Simulation summary

With HSE, we obtain for tetragonal In₂Zr₄N [I4₁/amd] (remark: doubtful: it includes the strain energy of another functional's geometry) an enthalpy of formation of -0.8 eV per atom. Calculations on MgCu2GeO4 [I-4] with vdW-DF-C09 yield an enthalpy of formation of -1.4 eV per atom. With SevenNet-l3i5 (machine-learned potential), we obtain for cubic CuPdIrTi [F4̄3m] an enthalpy of formation of -0.5 eV per atom. Calculations on TaCoP [Pnma] with GGA-PBEsol yield an enthalpy of formation of -0.9 eV per atom.